{"compound": "Ca2Pd3PtAs3", "space_group": "Imm2", "method": "r2SCAN", "magnetic moment [Bohr magnetons per atom]": 0.00}
{"compound": "CuSH", "space_group": "R3m", "method": "r2SCAN+rVV10", "magnetic moment [Bohr magnetons per atom]": 0.00}
{"compound": "Li2Be4Al2B3", "space_group": "I4/mmm", "method": "PBEsol", "magnetic moment [Bohr magnetons per atom]": 0.00}
{"compound": "Th2N2ClF", "space_group": "R3m", "method": "r2SCAN", "magnetic moment [Bohr magnetons per atom]": 0.00}
{"compound": "CaZn12", "space_group": "I4/mmm", "method": "r2SCAN", "magnetic moment [Bohr magnetons per atom]": 0.00}
{"compound": "MgCdSnSe4", "space_group": "Pnma", "method": "r2SCAN", "magnetic moment [Bohr magnetons per atom]": 0.00}
{"compound": "anhydrite (CaSO4)", "space_group": "Cmcm", "method": "PBEsol", "magnetic moment [Bohr magnetons per atom]": 0.00}
{"compound": "PaS", "space_group": "Fm-3m", "method": "PBEsol", "magnetic moment [Bohr magnetons per atom]": 0.00}
{"compound": "Sr2LuSbO6", "space_group": "Fm-3m", "method": "r2SCAN", "magnetic moment [Bohr magnetons per atom]": 0.00}
{"compound": "LiNbF6", "space_group": "R-3", "method": "r2SCAN+D4", "magnetic moment [Bohr magnetons per atom]": 0.00}
{"compound": "NbTc", "space_group": "Fd-3m", "method": "r2SCAN", "magnetic moment [Bohr magnetons per atom]": 0.00}
{"compound": "SrMg7P", "space_group": "I4mm", "method": "r2SCAN", "magnetic moment [Bohr magnetons per atom]": 0.00}
{"compound": "NbCuBe4", "space_group": "F-43m", "method": "r2SCAN", "magnetic moment [Bohr magnetons per atom]": 0.00}
{"compound": "KAsS2", "space_group": "C2/c", "method": "rev-vdW-DF2", "magnetic moment [Bohr magnetons per atom]": 0.00}
{"compound": "Cs2MoO4", "space_group": "Fddd", "method": "r2SCAN", "magnetic moment [Bohr magnetons per atom]": 0.00}
{"compound": "Cu4SI2", "space_group": "C2", "method": "r2SCAN+D4", "magnetic moment [Bohr magnetons per atom]": 0.00}
{"compound": "Tl4InBrCl4", "space_group": "R-3m", "method": "r2SCAN+rVV10", "magnetic moment [Bohr magnetons per atom]": 0.00}
{"compound": "Rb2Au3", "space_group": "Immm", "method": "r2SCAN+rVV10", "magnetic moment [Bohr magnetons per atom]": 0.00}
{"compound": "GaTeBr", "space_group": "P3m1", "method": "r2SCAN+rVV10", "magnetic moment [Bohr magnetons per atom]": 0.00}
{"compound": "LiCl3", "space_group": "C2/m", "method": "r2SCAN+rVV10", "magnetic moment [Bohr magnetons per atom]": 0.00}
{"compound": "Cu3Sb", "space_group": "Cmcm", "method": "PBEsol", "magnetic moment [Bohr magnetons per atom]": 0.00}
{"compound": "NaAlSiO4", "space_group": "P2_1/c", "method": "r2SCAN+rVV10", "magnetic moment [Bohr magnetons per atom]": 0.00}
{"compound": "L21 Ir2MnGa", "method": "r2SCAN", "magnetic moment [Bohr magnetons per atom]": 0.00}
{"compound": "La3Th5P8", "space_group": "C2/m", "method": "r2SCAN", "magnetic moment [Bohr magnetons per atom]": 0.00}